Computed values

Within DFT (r2SCAN), an O atom (bonded to 3 In and 1 Zn; 2.51 Å from the defect) at an O vacancy (charge +2; the missing O was bonded to 1 In, 1 Ga and 1 Zn; nearest metals Ga at 1.7 Å, Zn at 2.4 Å, In at 2.9 Å, Zn at 3.1 Å and In at 3.6 Å) in a-InGaZnO4 cooled at a rate of 270 × 10¹² K/s (remark: not checked against measurements; a learned potential made the glass; the structure isn't a minimum in HSE06; without the cell's charged background, about 0.2 eV higher per unit of positive charge; with the core hole its sign may differ) is found to have an initial-state contribution to the O 1s binding energy shift from the average over O atoms in the defect-free film of 0.56 eV and a change in the atom's initial-state O 1s binding energy on introducing the defect of 0.39 eV.